- α-cristobalite SiO2(101) with single silanols (one OH per surface Si) at 4.9 per nm², reaction O-H* + Co(iPr-amd)2 → O-Co(iPr-amd)* + HiPr-amd (first ligand exchange; iPr-amd = N,N'-diisopropylacetamidinato), surface supercell of 1.63 nm²: r²SCAN+rVV10 d(H–N) at the TS (bond formed) 1.70 angstrom, d(Co–O) at the TS (bond formed) 2.71 angstrom, R(O-H) in the transition-state geometry, bond broken 1.00 angstrom, transition-state interatomic distance of the Co–N bond broken in the reaction, smaller of two values 1.95 angstrom, TS bond length of the longer of the two Co–N bonds that are cleaved 2.29 angstrom, minimum possible magnitude of the imaginary frequency at the saddle point 66 cm⁻¹